compound  case  functional  remark  result
one Pd atom on defect-free freestanding single-layer 1T-HfSe2  at the saddle point for penetration through the sheet  r2SCAN+rVV10  -  E_def(sheet) 2.20 eV
one Au atom on free-standing monolayer 1H-WSe2 with one W vacancy  at the transition state for passing through  r2SCAN+rVV10  -  E_def(sheet) 0.63 eV
one Sb atom on free-standing monolayer 1H-WS2 with a vacancy of one W and three of its S neighbours (cut from the upper face)  at the transition state for passing through  r2SCAN+rVV10  -  E_def(sheet) 2.06 eV
one Au atom on suspended single-layer h-BN with a 21.8° tilt GB made of 5-7 rings, N-N bonded  at the saddle point for penetration through the sheet  r2SCAN+rVV10  -  E_def(sheet) 7.09 eV
one Ti atom adsorbed on 4% biaxially tensile-strained free-standing pristine monolayer h-BN  at the saddle point for penetration through the sheet  r2SCAN+rVV10  -  E_def(sheet) 10.68 eV
Bi single atom on a free-standing 1H-WSe2 monolayer with a single O-for-Se substitution in the top Se layer  at the saddle point for penetration through the sheet  r2SCAN+rVV10  -  E_def(sheet) 7.15 eV
Co single atom on a free-standing 1H-MoTe2 monolayer with a single O-for-Te substitution in the top Te layer  at the saddle point for penetration through the sheet  r2SCAN+rVV10  -  E_def(sheet) 1.68 eV
one Li atom on free-standing monolayer 1H-WSe2 with a vacancy of one W and three of its Se neighbours (cut from the upper face)  at the transition state for passing through  r2SCAN+rVV10  -  E_def(sheet) 0.61 eV
one Au atom on free-standing pristine monolayer 1H-MoS2, at 4% biaxial tension  at the transition state for passing through  r2SCAN+rVV10  -  E_def(sheet) 5.29 eV
one strontium atom on a suspended hexagonal BN single layer containing a double vacancy  at the saddle point for penetration through the sheet  r2SCAN+rVV10  -  E_def(sheet) 2.85 eV
single Ta atom on a freestanding h-BN sheet, one layer thick, with one N atom removed  at the saddle point for penetration through the sheet  r2SCAN+rVV10  -  E_def(sheet) 8.53 eV
one Mn atom on a free-standing trigonal-prismatic (1H) MoTe2 monolayer missing one Te atom from its upper face  at the saddle point for penetration through the sheet  r2SCAN+rVV10  the path didn't fully converge  E_def(sheet) 1.82 eV
one Ag atom adsorbed on 2% biaxially tensile-strained free-standing pristine monolayer h-BN  at the saddle point for penetration through the sheet  r2SCAN+rVV10  -  E_def(sheet) 11.05 eV
one Ni atom on free-standing monolayer 1H-MoS2 with a 21.8° tilt boundary of pentagons and heptagons, with S-S bonds  at the transition state for passing through  r2SCAN+rVV10  -  E_def(sheet) 0.95 eV
single Y atom on a freestanding h-BN sheet, one layer thick, with one B atom removed  at the saddle point for penetration through the sheet  r2SCAN+rVV10  -  E_def(sheet) 2.49 eV
one Nb atom on free-standing monolayer 1H-MoS2 with two neighbouring S vacancies in the upper face  at the transition state for passing through  r2SCAN+rVV10  -  E_def(sheet) 2.38 eV
one sodium atom on a suspended hexagonal BN single layer containing a double vacancy  at the saddle point for penetration through the sheet  r2SCAN+rVV10  -  E_def(sheet) 0.88 eV
one Re atom on suspended single-layer 1H-MoS2 with two adjacent S2 double vacancies, each an empty column  at the saddle point for penetration through the sheet  r2SCAN+rVV10  -  E_def(sheet) 3.59 eV
one Xe atom on free-standing monolayer h-BN with a ten-atom hole (two fused rings) whose 8 rim atoms each carry one H  TS geometry for translocation, relaxed defect not the same on both sides, one termed the upper side  r2SCAN+rVV10  -  sheet distortion energy ΔE_dist 0.44 eV; net spin moment 0.00 μ_B
single Rh atom on unsupported 1H-phase MoS2 monolayer with a Mo vacancy and three of the S atoms bonded to it also missing, cut from the upper face  at the saddle point for penetration through the sheet  r2SCAN+rVV10  the top is a crossing of two electronic states  E_def(sheet) 1.47 eV
one Ag atom on free-standing monolayer 1H-WS2 with one S vacancy in the upper face  at the transition state for passing through  r2SCAN+rVV10  -  E_def(sheet) 7.31 eV
single K atom on freestanding 1H-WS2 monolayer with two adjacent S vacancies in the top S layer  at the saddle point for penetration through the sheet  r2SCAN+rVV10  -  E_def(sheet) 7.07 eV
one Ti atom on defect-free freestanding single-layer 1T-HfS2  at the saddle point for penetration through the sheet  r2SCAN+rVV10  -  E_def(sheet) 4.14 eV
single Rh adatom on freestanding graphene with a four-atom hole (one C and its three neighbours) passivated by one H per rim atom (6 rim atoms)  at the saddle point for penetration through the sheet  r2SCAN+rVV10  -  E_def(sheet) 1.51 eV